Q: What does DFT-r2SCAN give for a (110) film of Pd5Sn (about 9 Å thick ({111} on the underlying cubic axes), with Ni for the outermost Pd)?
A: The magnetic moment is 0.34 μB/atom.